DFT results

[PET-OMAD-S (machine-learned potential)] CaZnAsF (P4/nmm): K0 = 63 GPa
[PET-OMat-S (machine-learned potential)] Ca2PdSe (R-3m, #166): K0 = 44 GPa